Computed values

Within DFT-PBEsol, ordered MgS0.2Se0.8 [No. 139] (+0.75% equibiaxial strain in (001)) is found to have a calculated band gap of 1.8 eV.
WAu4 [R-3m] was studied in DFT-r2SCAN, where its density equals 18.90 g/cm³, its mean distance to the nearest neighbour equals 2.848 Å, its lattice constant a equals 2.872 Å, its lattice constant c equals 35.85 Å and its mean distance from the Au site to its 12 nearest neighbours equals 2.900 Å.
Within DFT-PBEsol, ordered Mg0.25Cd0.75S0.75Se0.25 [No. 156] (remark: without LO-TO splitting) is found to have a highest zone-center phonon of 315 cm⁻¹.
Within r2SCAN+D4, CdIn2SiO6 [No. 146] (+2.25% equibiaxial strain in (0001)) is found to have a volume of 12 Å³ per atom.
Within DFT-HSE06, ordered Sn0.5Si1.5C3 [No. 8] (at p = 10 GPa) is found to have a calculated band gap of 0.0 eV.
Within PET-OMat-S (machine-learned potential), V5Cr intermetallic [No. 123] is found to have a lowest optical phonon at the zone centre (negative if imaginary) of 46.54 cm⁻¹.
Within r2SCAN+SOC, InGa2 [I41/amd] is found to have a density of states within about 0.4 eV of the Fermi level of 0.412 states/eV per atom.
Within PBE0+SOC, ordered Cd0.75Zn0.25Se [No. 160] (constrained to the Cd3ZnS4 lattice) is found to have a calculated band gap of 2.4 eV.